When undoped GeO2 (rutile, P42/mnm) is measured, the optical gap is 5.35 eV (direct-allowed transition). Within LDA (VWN), Se substituting for Ge in rutile GeO2 (P42/mnm) (1 in 16) is found to have a calculated maximum bandgap in the neighbourhood of the Fermi energy of 1.723 eV and a calculated energy of the lowest unoccupied state relative to the highest occupied state of 1.723 eV.
Within HSE06, a (1 0 0)-oriented SrAu$_{2}$Zn$_{2}$ surface (I4/mmm) (4.2 Å thick) is found to have a density of electronic states g(E) within roughly 0.2 eV on either side of the Fermi level of 0.364 states/eV per atom.
Within PBEsol+DMFT, a (1 1 0)-oriented Ag$_{2}$PdCoF$_{6}$ surface (P$\bar{1}$) (9.6 Å thick) is found to have a calculated energy band gap of 0.9 eV.
Within r2SCAN+SOC, a nanosheet of TaWS$_{2}$Se$_{2}$ (Cm) (2-layer) (remark: doubtful) is found to have an E$_{vac}$ − E$_{F}$ of 5.9 eV.
a (0 1 0)-oriented Nb$_{3}$AsP$_{2}$ surface (Fdd2) (14.3 Å thick) was studied in PBEsol, where its E$_{vac}$ − E$_{F}$ equals 4.1 eV.
Within HSEsol+SOC, a (1 0 0)-oriented NbAu surface (Cmme) (7.2 Å thick) is found to have a calculated energy band gap of 0.0 eV.
A neutral ruthenium-site vacancy (VRu) in LaRuIrP$_{2}$ (P4/nmm) (30-atom supercell, referenced to the pure elements) was studied in PET-OMAD-S (machine-learned potential), where its E$_{form}$ equals 1.7 eV.
Cd$_{2}$SnSiAs$_{4}$ (I$\bar{4}$) was studied in PBEsol, where its cell volume per atom equals 26 Å3/atom.
A thin (100)-oriented layer of CoCu$_{2}$Al$_{4}$ (≈12-Å-thick layer with the outermost Al substituted by In, indices in the ordered crystal's lattice basis) was studied in PBEsol, where its E$_{vac}$ − E$_{F}$ equals 4.0 eV.
The (010) surface of BaSr4O5 (C2/m) (3.7 Å film) was studied in PBEsol, where its electron affinity (EA) equals 1.2 eV.
Within BLYP, Ni substituting for Cu in chalcopyrite CuInSe2 (I-42d) (25% Ni) is found to have a calculated energy of the lowest unoccupied state relative to the highest occupied state of 0.000 eV.
Within PBEsol, nitrogen at the oxygen position (NO) in CeZnPO (R$\bar{3}$m) (site fraction 1/8) is found to have a unit cell dimension a of 3.929 Å, a lattice parameter c of 30.44 Å, an average of the 4 shortest interatomic distances from the doping site of 2.303 Å and a relative variation of the volume per atom of -0.132 %.
MgTi$_{2}$Pt$_{2}$ (P4/mbm) was studied in EAM (force field) (remark: doubtful: it relaxed to a cell whose proportions differ from the given one's by over 8%), where its cell volume per atom equals 18 Å3/atom.
Within PBEsol, tin at the titanium position (SnTi) (14-fold site) in Ti$_{4}$GeN$_{2}$ (Cmcm) (site fraction 1/24) is found to have an energy of substitution of 3.8 eV.
Within r2SCAN, a neutral hydrogen-site vacancy (VH) in K$_{3}$H$_{2}$F (I4/mmm) (30-atom host supercell) is found to have a net μ$_{spin}$ per cell of 1 μB and a highest spin magnetic moment among all atomic sites of 0.021 μB.
a (1 1 0)-oriented MgY$_{2}$Sc surface (P4mm) (9.9 Å thick) was studied in HISS, where its E$_{vac}$ − E$_{F}$ equals 3.1 eV.
Within PBEsol, MoCo2Al (P4/mmm) is found to have a cell volume per atom of 12 Å3/atom.
Within PBEsol, gold at the aluminum position (AuAl) in cubic double perovskite Sr$_{2}$AlNbO$_{6}$ (site fraction 1/4) is found to have an energy of substitution of 10.0 eV.
Mn substituting for Cu (site 3 of 3) in Ca2Cu4AlGe3 (C222) (1 in 12) was studied in HSE06, where its energy of substitution equals 0.6 eV.
Within HISS+SOC, a (0 1 0)-oriented YS$_{2}$ surface (C2/m) (6.4 Å thick) is found to have a calculated E$_{g}$^dir of 3.074 eV.
Within HISS, a (0 0 1)-oriented In$_{6}$GaBi$_{2}$ surface (C2/m) (7.9 Å thick) (remark: doubtful: it includes the strain energy of another functional's geometry) is found to have a surface energy γ of 0.3 J/m^2.
Within PBEsol+DMFT, molybdenum at the silicon position (MoSi) in wurtz-stannite Cu$_{2}$HgSiS$_{4}$ (site fraction 1/4) is found to have a largest long-lived d-shell local moment in the paramagnetic state of 1.574 μB and a max. instantaneous d moment of 2.175 μB.
Ni$_{4}$AuAl$_{3}$ (P4/mmm) was studied in r2SCAN, where its unit cell dimension a equals 3.913 Å and its lattice parameter c equals 6.412 Å.
LaScZnIn (P4$_{2}$/mmc) was studied in PBEsol, where its density of electronic states g(E) within roughly 0.4 eV on either side of the Fermi level equals 0.910 states/eV per atom, its Voigt–Reuss–Hill shear modulus equals 16.62 GPa, its Young's modulus (Voigt–Reuss–Hill average) equals 45.53 GPa, its elastic constant C$_{11}$ equals 110.1 GPa, its elastic constant C$_{12}$ equals 19.66 GPa and its elastic constant C$_{13}$ equals 50.66 GPa.